Computed values

Compound; System; Theory; Remark; Result
(0001) surface of β-Si3N4 bearing 6.0 NH2 and 6.0 NH per square nanometer; "band of the twist of NH2 bonded to two Si (mixed with the Mo-N stretch of N bonded to Mo and Si; one mode per cell) at the reacting site after the step N-H* + MoF6 → N-MoF5* + HF, cell area 1.5 nm²"; rev-vdW-DF2; "not checked against measurements; other bonds also changed, which the equation doesn't show; the product may have lower forms"; out-of-plane IR intensity per cell 13 km/mol
hydroxyl-covered (0001) face of alpha-Al2O3 with 15.3 bridged OH groups/nm²; "band of the bend of OH bonded to two Al (mixed with the rock of CH3 bonded to Si; the lower in wavenumber of 2 such; 6 modes per cell) at the reacting site before the step O-SiMe3* + TiCl4 → O-TiCl3* + SiMe3Cl (earlier: SiMe3(NMe2) binds at O-H and loses NMe2 as HNMe2), cell area 1.4 nm²"; PBEsol; "not checked against measurements; rough, from few k-points"; IR intensity per cell summed over both in-plane directions 1400 km/mol
a-InGaZnO4 terminated by OH at an areal density of 6.9 nm⁻²; band of the O-H stretch of OH bonded to Ga (one mode per cell) at the reacting site before the step O-H* + HfCl4 → O-HfCl3* + HCl, cell area 1.2 nm²; rev-vdW-DF2; "not checked against measurements; one small patch, and a learned potential made the glass"; out-of-plane IR intensity per cell 3.6 km/mol
amorphous SiO2 with 4.1 OH per nm²; band of the symmetric Si-O stretch of OH bonded to Si (one mode per cell) at the reacting site after the step O-H* + SiMe3Cl → O-SiMe3* + HCl, 1.5 nm² cell; r²SCAN+rVV10; "not checked against measurements; one small patch, and a learned potential made the glass; the product may have lower forms"; out-of-plane IR intensity per cell 29 km/mol
bare Ir(111); "band of the C-H stretch of CH bonded to two C and Ir (the lower in wavenumber of 2 such; one mode per cell) at the reacting site before the step C5H5* + H* → CpH (earlier: CpH dissociates at a bond to H), 1.0 nm² cell"; PBEsol; not checked against measurements; out-of-plane IR intensity per cell 0.3 km/mol
(2×1) phase of H-covered Si(001); "band of the rock of SiH2 bonded to two Si (one mode per cell) at the reacting site before the step H* + H* → H2(g) (with both atoms from the first of two neighbouring top atoms that aren't dimerised (SiH-H and SiH-H); each site atom also has an outer H), cell area 2.4 nm²"; rev-vdW-DF2; "not checked against measurements; less sure, as it couples to atoms that were held"; out-of-plane IR intensity per cell 0.0 km/mol
Ge(100)-(2×1) with coadsorbed OH and H (one pair per dimer, all OH along one edge of the dimer row); "band of the Ge-O stretch of O bonded to Ge and Hf (mixed with the Hf-O stretch of O bonded to Ge and Hf; the lower in wavenumber of 2 such; one mode per cell) at the reacting site after the step O-H* + Hf(NMe2)4 → O-Hf(NMe2)3* + HNMe2, cell area 1.3 nm²"; PBEsol; "not checked against measurements; another conformer than in r2SCAN+rVV10; the product may have lower forms; rough, from few k-points"; IR intensity per cell summed over both in-plane directions 33 km/mol
bare Ru(0001); band of the up-and-down vibration of H bonded to three Ru (2 modes per cell) at the reacting site after the step SiH2Cl* → SiH2* + Cl* (earlier: SiH2Cl2 dissociates at its bond to Cl), 1.0 nm² cell; PBEsol; "not checked against measurements; two H had left the Si atom beforehand, which the equation doesn't show; the product may have lower forms"; out-of-plane IR intensity per cell 0.2 km/mol
bare Mo(110); "band of the symmetric stretch of H bonded to Mo and Si (mixed with the antisymmetric stretch of H bonded to Mo and Si; 2 modes per cell) at the reacting site after the step SiH3(NiPr2) → SiH3* + NiPr2*, 1.1 nm² cell"; PBEsol; "not checked against measurements; the product may have lower forms"; out-of-plane IR intensity per cell 9.7 km/mol